DFT results

formula	space group	case	method	remark	result
B₄FeTa (112̄0) surface	P6/mmm	9.3 Å film	r2SCAN+rVV10	doubtful: the cells may be in different spin or electronic states, so their differences needn't come from the stated change	DOS within ~0.2 eV of EF 0.462 states/eV per atom
C₂Ta₃ (0001) surface	R3̄c	9.9 Å film	r²SCAN	-	DOS within ~0.2 eV of EF 0.602 states/eV per atom
NiPd₂	Immm	-	GGA-PBEsol	-	DOS within ~0.2 eV of EF 1.589 states/eV per atom; Fermi-surface average of vF 2.697 10⁵ m/s; spin polarization near EF -71.47 %; polycrystalline shear modulus in the Voigt-Reuss-Hill approximation 69.54 GPa; Hill-averaged Young's modulus 187.5 GPa; maximum local spin moment 0.873 μB
MoN₄Ti₄ (100) surface	I4/m	13.2 Å film	HISS	-	DOS within ~0.2 eV of EF 0.331 states/eV per atom
F₂O₂Rb (100) surface	C2/m	10.0 Å film	HSE	-	DOS within ~0.2 eV of EF 0.490 states/eV per atom
GeRhSc₂Si (001) surface	C2/m	8.4 Å film	vdW-DF3-opt1	-	DOS within ~0.2 eV of EF 0.532 states/eV per atom
Pt₅ScZn₄ (110) surface	P4/mmm	8.2 Å film	vdW-DF-C09	doubtful	DOS within ~0.2 eV of EF 0.488 states/eV per atom
Hf5TiRh4	P4/mmm	(110) surface, 9.2 Å film	GGA-PBEsol	-	DOS within ~0.2 eV of EF 0.779 states/eV per atom
Pt₂Sn₃ (101̄1) surface	R3̄c	8.3 Å film	r2SCAN+SOC	doubtful	DOS within ~0.2 eV of EF 0.476 states/eV per atom
Bi₃Se₂Te₂ (110) surface	C2/m	4.2 Å film	HSE	-	DOS within ~0.2 eV of EF 0.555 states/eV per atom
O3-LiMoO₂ (101̄0) surface	-	6.4 Å film	r²SCAN	-	DOS within ~0.2 eV of EF 0.353 states/eV per atom
AuMg₄Pd₃ (112̄0) surface	R3̄m	4.5 Å film	r²SCAN	doubtful	DOS within ~0.2 eV of EF 0.359 states/eV per atom
NiAs-type IrSn (110) surface	-	10.4 Å film	WC	-	DOS within ~0.2 eV of EF 0.422 states/eV per atom
GdInPd (101̄0) surface	P6̄2m	19.7 Å film	r²SCAN	-	DOS within ~0.2 eV of EF 0.627 states/eV per atom; spin polarization near EF 8.22 %; maximum local spin moment 7.292 μB
MoO₆Rh₂ (001) surface	P4₂/mnm	18.0 Å film	DFT-LDA	-	DOS within ~0.2 eV of EF 0.584 states/eV per atom
N₅Nb₃Ti₂	C2/m	-	BLYP	-	DOS within ~0.2 eV of EF 0.444 states/eV per atom